Crystal & Space group & lab value & Theory & Remark & Result \\
\hline
BeCl$_2$·4H$_2$O & No. 14 & BeCl2(H2O)4 (phase not stated): refractive index 1.513 (at 589 nm, middle principal value) & r2SCAN+rVV10 shifted to the HSE06 gap & - & b-axis refractive index at 589 nm 1.54; index of refraction at 589 nm almost perpendicular to the ab-plane 1.55; refractive index at 589 nm in a direction 5° from the a axis 1.56 \\
As5 Ba8 Br1 & No. 82 & - & r2SCAN+rVV10 & - & m* of holes parallel to the (001) plane 1.4 m0; hole mass parallel to the c-axis 0.71 m0 \\
K8 O6 Pu1 & No. 148 & - & r2SCAN+rVV10 & metallic, and in good metals electrons carry most of the heat & Pugh's ductility index (B/G) 3.13; longitudinal speed of sound 3.01 km/s; shear sound velocity 1.42 km/s; mean sound velocity v$_m$ 1.60 km/s; characteristic Debye temperature Θ 164 K; κ$_L$,min 0.39 W m⁻¹ K⁻¹ \\
In2 Ru1 Sc2 & No. 139 & - & r²SCAN & - & Ru quadrupolar coupling magnitude 97.2 MHz; highest pure quadrupole resonance frequency of ruthenium 29.2 MHz; electric field gradient V$_{zz}$ at In 0.56 ×10²¹ V/m²; asymmetry parameter η of the In EFG tensor 0.00; In quadrupolar coupling magnitude 10.5 MHz; highest pure quadrupole resonance frequency of indium 1.76 MHz \\
PuTa3O10 & Fddd & - & r2SCAN+U & - & calculated E$_g$ 2.7 eV \\
B7 Rh1 Y3 & No. 63 & - & r²SCAN & - & shear elastic modulus 141 GPa; modulus of elasticity 331 GPa; transverse contraction ratio 0.18; calculated density 5.72 g/cc; bulk modulus under hydrostatic loading 171 GPa; A^U 0.02 \\
Au6 Rh1 Sr12 & No. 148 & - & r²SCAN & - & plasma frequency ω$_p$ 1.94 eV; v$_F$,rms 3.35 ×10⁵ m/s; bulk resistivity × electron mean free path 46.1 ×10⁻¹⁶ Ω m²; plasma frequency along the direction where it is lowest 1.80 eV; ω$_p$,max 2.19 eV; ρ × λ (best axis) 37.0 ×10⁻¹⁶ Ω m² \\
Cu1 La1 Si1 & No. 71 & - & r²SCAN & - & Im ε$_{inter}$ at ħω = 3 eV 11; Im ε$_{inter}$ at ħω = 5 eV 9.2 \\
NaCu2AmF8 & I422 & - & r2SCAN shifted to the HSE06 gap & - & zero-frequency electronic refractive index 1.63; optical dielectric constant 2.64; refractive index at a wavelength of 589 nm 1.68; long-wavelength Δn 0.081; optical anisotropy Δn (589 nm) 0.117; V-number 10 \\
Ca1 Cu2 Pd4 & No. 139 & - & r²SCAN & - & maximum ρλ over the transport axes 21.8 ×10⁻¹⁶ Ω m² \\
Gd1 O6 Pa2 & No. 71 & - & r²SCAN & - & Gd 5d PDOS per atom integrated over occupied states 1.1; occupied Gd 5d band center relative to the Fermi level -6.14 eV; Gd 4f PDOS per atom integrated over occupied states 7.1; occupied Gd 4f band center relative to the Fermi level -5.52 eV; Pa 6d PDOS per atom integrated over occupied states 1.4; occupied Pa 6d band center relative to the Fermi level -6.74 eV \\
Ba3 In2 Mg4 & No. 12 & - & r²SCAN & - & electric field gradient V$_{zz}$ at In 9.84 ×10²¹ V/m²; asymmetry parameter η of the In EFG tensor 0.44; In quadrupolar coupling magnitude 184 MHz; highest pure quadrupole resonance frequency of indium 30.1 MHz \\